First-principles data

* Cu₅Ge₂Se₇ in C2: DFT-r2SCAN net magnetization 0.00 μB per atom
* La₂Ni₂Zn in Immm: DFT-r2SCAN net magnetization 0.00 μB per atom
* Zr₃₆AuGe₁₇N₁₈ in P6̄m2: DFT-r2SCAN net magnetization 0.00 μB per atom
* Sr₂NiWO₆ in P2₁/c: r2SCAN+U net magnetization 0.00 μB per atom
* Zr6CoIn2 in P-62m: DFT-r2SCAN (remark: the magnetic order is undecided) net magnetization 0.18 μB per atom
* B20 CoSi in P213: DFT (LDA) net magnetization 0.00 μB per atom
* Heusler Cu₂ZrAl in Fm3̄m: DFT-r2SCAN net magnetization 0.00 μB per atom
* Ba₃ZrTi₂O₉ in P3̄m1: DFT-r2SCAN net magnetization 0.00 μB per atom
* Fe₂Pd in Fd3̄m: DFT-r2SCAN net magnetization 1.99 μB per atom
* defect stannite HgIn₂Te₄: r2SCAN+rVV10 net magnetization 0.00 μB per atom
* Lu₂Te₃ in Fddd: r2SCAN+rVV10 net magnetization 0.00 μB per atom
* CaCu₂Ga₃ in P6/mmm: DFT-r2SCAN net magnetization 0.00 μB per atom
* Na₈Tl₇Ni₈FeF₄₈ in P312: DFT-HSE06 (remark: the magnetic order is undecided) net magnetization 0.04 μB per atom
* SrMg2O3 in Immm: DFT-HSE06 net magnetization 0.00 μB per atom
* Mg₈Hg₃SnSe₁₂ in P1: HSEsol net magnetization 0.00 μB per atom
* UCo₂Si₂ in C2/m: DFT-r2SCAN net magnetization 0.00 μB per atom
* Ag8PdIn7Te8Se8 in C2: r2SCAN+rVV10 (remark: the magnetic order is undecided) net magnetization 0.00 μB per atom
* ZnGeO3 in Pnma: DFT-r2SCAN net magnetization 0.00 μB per atom
* Sr4TiN4 in P-1: DFT-r2SCAN net magnetization 0.00 μB per atom
* monoclinic TaS₃ in P2₁/m: r2SCAN+rVV10 net magnetization 0.00 μB per atom
* FePd₁₅Cu₄ in P4/mmm: DFT-r2SCAN net magnetization 0.00 μB per atom
* Ag₂MgSiSe₃S in Pc: DFT-r2SCAN net magnetization 0.00 μB per atom
* Sc2Mo in Cmcm: DFT-r2SCAN net magnetization 0.00 μB per atom
* hexagonal Laves phase ScOs₂: DFT-r2SCAN net magnetization 0.00 μB per atom
* Sc₃Ni₂In₄H in P6̄: DFT-r2SCAN net magnetization 0.00 μB per atom
* HfNi4Au in F-43m: DFT-PBEsol net magnetization 0.00 μB per atom
* Bi₂NiO₆ in P4₂/mnm: DFT-r2SCAN net magnetization 0.00 μB per atom
* Hf₂Zr₂N₃ in C2/m: DFT-r2SCAN net magnetization 0.00 μB per atom
* TiSe in P63/mmc: DFT-PBEsol net magnetization 0.00 μB per atom
* Ca₁₂OsV₇O₃₂ in P1: DFT-r2SCAN (remark: the magnetic order is undecided) net magnetization 0.02 μB per atom
* Pd4AlSi in Pmc21: DFT-r2SCAN net magnetization 0.00 μB per atom
* Sm₂Ni₂In in Cmmm: DFT-r2SCAN (remark: 4f moments left out) net magnetization 0.00 μB per atom